amorphous InGaZnO_x (In/Ga/Zn molar ratio 4/2/3), Zn atom (neighbours O at 1.92, 2.01 and 2.14 Å; nearest metal Zn at 2.68 Å; 3.04 Å from the defect) with the most spin in its sphere at an O vacancy holding one H (charge 0; as H on metal; the missing O was bonded to 3 In; nearest metals In at 2.0 Å, In at 2.0 Å, In at 2.3 Å, Zn at 2.8 Å and Zn at 3.0 Å) | HSE06 on r2SCAN geometries (remark: not checked against measurements; a learned potential made the glass; it may ionize in a larger cell; the isotropic part lacks core polarization; this form is never the stable one in HSE06) | ⁶⁷Zn isotropic hf coupling 532 MHz | zinc-67 principal hyperfine parameter A of smallest magnitude 520 MHz | ⁶⁷Zn hyperfine principal value (intermediate in magnitude) 522 MHz | largest-magnitude principal component of the zinc-67 hyperfine interaction 553 MHz
amorphous ternary oxide containing gallium and zinc in a mole ratio of 1 to 2, Zn atom (neighbours O at 1.93 and 1.97 Å; H at 1.64 Å; nearest metal Zn at 2.78 Å; 1.58 Å from the defect) at an O vacancy holding one H (charge 0; as H on metal; the missing O was bonded to 4 Zn; nearest metals Zn at 1.5 Å, Zn at 1.6 Å, Zn at 1.8 Å, Zn at 2.4 Å and Zn at 3.5 Å) | HSE06 on r2SCAN geometries (remark: not checked against measurements; a learned potential made the glass; the isotropic part lacks core polarization; this form is never the stable one in HSE06) | ⁶⁷Zn isotropic hf coupling -25.0 MHz | zinc-67 principal hyperfine parameter A of smallest magnitude -11.2 MHz | ⁶⁷Zn hyperfine principal value (intermediate in magnitude) -29.7 MHz | largest-magnitude principal component of the zinc-67 hyperfine interaction -34.0 MHz
amorphous InGaZnO_x (In/Ga/Zn molar ratio 1/1/2), Zn atom (neighbours O at 1.95, 1.98, 2.04 and 2.10 Å; nearest metal Zn at 2.85 Å; 3.1 Å from the defect) at an O vacancy with one H 4.7 Å away (charge 0; as H on metal; the missing O was bonded to 1 In and 2 Zn; the metals nearest to the vacant site are In at 1.6 Å, Zn at 2.2 Å, Zn at 2.4 Å, Zn at 3.1 Å and Ga at 3.4 Å) | LAK on r2SCAN geometries (remark: not checked against measurements; a learned potential made the glass; it may ionize in a larger cell; the isotropic part lacks core polarization; this form is never the stable one in HSE06) | ⁶⁷Zn isotropic hf coupling 4.1 MHz | zinc-67 principal hyperfine parameter A of smallest magnitude 3.9 MHz | ⁶⁷Zn hyperfine principal value (intermediate in magnitude) 4.1 MHz | largest-magnitude principal component of the zinc-67 hyperfine interaction 4.4 MHz
amorphous ternary oxide containing gallium and zinc in a mole ratio of 2 to 1, Zn atom (neighbours O at 2.07, 2.08, 2.08 and 2.20 Å; H at 1.83 Å; nearest metal Zn at 3.10 Å; 1.72 Å from the defect) at an O vacancy holding one H (charge 0; as H on metal; the missing O was bonded to 2 Ga and 1 Zn; nearest metals Zn at 1.7 Å, Ga at 2.1 Å, Ga at 2.5 Å, Ga at 3.0 Å and Ga at 3.2 Å) | r2SCAN (remark: not checked against measurements; a learned potential made the glass; it may ionize in a larger cell; the isotropic part lacks core polarization; this form is never the stable one in HSE06) | ⁶⁷Zn isotropic hf coupling 102 MHz | zinc-67 principal hyperfine parameter A of smallest magnitude 99.0 MHz | ⁶⁷Zn hyperfine principal value (intermediate in magnitude) 100 MHz | largest-magnitude principal component of the zinc-67 hyperfine interaction 108 MHz
amorphous Ga-Zn oxide (Ga:Zn = 1:5), Zn atom (neighbours O at 1.92, 1.96 and 2.02 Å; nearest metal Zn at 2.76 Å; 4.76 Å from the defect) with the most spin in its sphere at an O vacancy holding one H (charge 0; as H on metal; the missing O was bonded to 4 Zn; nearest metals Zn at 1.8 Å, Zn at 1.9 Å, Zn at 2.1 Å, Zn at 2.4 Å and Zn at 3.6 Å) | LAK on r2SCAN geometries (remark: not checked against measurements; a learned potential made the glass; the isotropic part lacks core polarization; this form is never the stable one in HSE06) | ⁶⁷Zn isotropic hf coupling 417 MHz | zinc-67 principal hyperfine parameter A of smallest magnitude 404 MHz | ⁶⁷Zn hyperfine principal value (intermediate in magnitude) 405 MHz | largest-magnitude principal component of the zinc-67 hyperfine interaction 441 MHz
amorphous ternary oxide containing indium and zinc in a mole ratio of 1 to 5, Zn atom (neighbours O at 1.97, 1.98 and 2.00 Å; nearest metal Zn at 2.81 Å; 1.9 Å from the defect) at an O vacancy with one H 2.0 Å away (charge 0; as H on metal; the missing O was bonded to 4 Zn; the metals nearest to the vacant site are Zn at 1.9 Å, Zn at 1.9 Å, Zn at 2.3 Å, Zn at 2.4 Å and Zn at 3.4 Å) | HSE06 on r2SCAN geometries (remark: not checked against measurements; a learned potential made the glass; it may ionize in a larger cell; the isotropic part lacks core polarization; this form is never the stable one in HSE06) | ⁶⁷Zn isotropic hf coupling 220 MHz | zinc-67 principal hyperfine parameter A of smallest magnitude 212 MHz | ⁶⁷Zn hyperfine principal value (intermediate in magnitude) 213 MHz | largest-magnitude principal component of the zinc-67 hyperfine interaction 236 MHz
amorphous ternary oxide containing gallium and zinc in a mole ratio of 1 to 1, Zn atom (neighbours O at 1.93, 1.99 and 2.00 Å; H at 1.70 Å; nearest metal Zn at 2.80 Å; 1.7 Å from the defect) at an O vacancy holding one H (charge 0; as H on metal; the missing O was bonded to 1 Ga and 2 Zn; nearest metals Zn at 1.6 Å, Ga at 1.9 Å, Zn at 1.9 Å, Ga at 3.3 Å and Ga at 3.4 Å) | HSE06 on r2SCAN geometries (remark: not checked against measurements; a learned potential made the glass; the isotropic part lacks core polarization; this form is never the stable one in HSE06) | ⁶⁷Zn isotropic hf coupling 45.8 MHz | zinc-67 principal hyperfine parameter A of smallest magnitude 42.7 MHz | ⁶⁷Zn hyperfine principal value (intermediate in magnitude) 43.2 MHz | largest-magnitude principal component of the zinc-67 hyperfine interaction 51.6 MHz
amorphous InGaZnO_x (In/Ga/Zn molar ratio 2/3/1), Zn atom (neighbours O at 1.97, 2.01, 2.02 and 2.24 Å; nearest metal Ga at 2.97 Å; 2.05 Å from the defect) at an O vacancy holding one H (charge 0; as H on metal; the missing O was bonded to 1 In, 2 Ga and 1 Zn; nearest metals Ga at 1.9 Å, Zn at 2.1 Å, Ga at 2.5 Å, In at 2.7 Å and Ga at 3.3 Å) | HSE06 on r2SCAN geometries (remark: not checked against measurements; a learned potential made the glass; it may ionize in a larger cell; the isotropic part lacks core polarization; this form is never the stable one in HSE06) | ⁶⁷Zn isotropic hf coupling 163 MHz | zinc-67 principal hyperfine parameter A of smallest magnitude 157 MHz | ⁶⁷Zn hyperfine principal value (intermediate in magnitude) 159 MHz | largest-magnitude principal component of the zinc-67 hyperfine interaction 173 MHz